First-principles data

Ca2BiCrO6 (#11) (temp. 300 K) was studied in r2SCAN+U, where its lattice component of thermal conductivity (κl) equals 3.6 W m⁻¹ K⁻¹, its isotopically pure κph equals 3.6 W m⁻¹ K⁻¹, its lattice thermal conductivity at a grain size of 100 nm equals 2.7 W m⁻¹ K⁻¹, its lattice thermal diffusivity αL equals 1.3 mm²/s, its CV/V equals 2.72 MJ/(m³ K) and its specific-heat-weighted anharmonic phonon linewidth in percent of frequency equals 3.1.
MgAlON (Pca21) (at 600 K) was studied in DFT-r2SCAN, where its phononic part of the thermal conductivity for heat flow along the crystallographic a axis equals 32 W m⁻¹ K⁻¹, its κL,b equals 25 W m⁻¹ K⁻¹ and its c-axis phonon thermal conductivity kph equals 34 W m⁻¹ K⁻¹.
magnesium metasilicate (#61) (temp. 600 K) was studied in DFT-r2SCAN, where its phononic part of the thermal conductivity for heat flow along the crystallographic a axis equals 5.2 W m⁻¹ K⁻¹, its κL,b equals 3.3 W m⁻¹ K⁻¹ and its c-axis phonon thermal conductivity kph equals 2.7 W m⁻¹ K⁻¹.
Within r2SCAN+rVV10, CoGeTe3 (R-3) (at 600 K) is found to have a phononic part of the thermal conductivity for heat flow along the crystallographic a axis of 7.1 W m⁻¹ K⁻¹, a κL,b of 7.1 W m⁻¹ K⁻¹ and a c-axis phonon thermal conductivity kph of 0.82 W m⁻¹ K⁻¹.